DFT results

Compound & System & Method & Remark & Saddle-point energy relative to the isolated reactants [eV] & Transition-state energy relative to the adsorbed state [eV] & Transition-state energy difference between the inhibited and uninhibited surfaces (inhibited − uninhibited, each at its best site) [eV] & Reaction energy to the adsorbed products, relative to the separated reactants [eV] & Reaction energy to the fully separated products, referenced to the separated reactants [eV] \\
\hline
a-SiO$_{2}$ slab with 4.1 surface OH per nm² & reaction O-H* + MoOF4 → O-MoOF3* + HF at a full inhibitor layer of (dimethylamino)trimethylsilane (bound by SiMe3(NMe2) + H* → SiC3H9* + C2H7N; 2.8 per nm²), less one molecule per cell,, 1.45 nm² cell & ωB97M-V//r²SCAN+rVV10 & not checked against measurements; one patch of a glass that a learned potential made; the slab has a lower form & 0.25 & 1.07 & 0.68 & -0.56 & 0.11 \\